Computed values

compound	space group	functional	result
double perovskite Ba2NiMoO6	Fm-3m	r2SCAN+U	mean linear thermal expansion at 300 K in the full quasi-harmonic approximation by r2SCAN+U 11.4 10⁻⁶/K; share of the positive part of the expansion at 300 K that modes with a negative Grüneisen parameter cancel, by r2SCAN+U 0.00 %
ScCrTeO6	P-31c	r2SCAN+U	mean linear thermal expansion at 300 K in the full quasi-harmonic approximation by r2SCAN+U 5.6 10⁻⁶/K; share of the positive part of the expansion at 300 K that modes with a negative Grüneisen parameter cancel, by r2SCAN+U 1 %; lowest thermal expansion in any direction at 300 K by r2SCAN+U 4.4 10⁻⁶/K; highest thermal expansion in any direction at 300 K by r2SCAN+U 7.5 10⁻⁶/K